First-principles data

crystal, symmetry, system, functional, lattice thermal diffusivity [mm²/s], heat capacity weighted anharmonic linewidth percent of frequency
Li₄OsH₆, No. 167, T/K = 300, r2SCAN, 1.5, 4.2